DFT results

When CCHCHCC* → CCHCHC* + C* on Ru(10-11) is calculated with rev-vdW-DF2 (remark: this method missed its lab check), the activation barrier relative to the adsorbed reactant is 0.76 eV.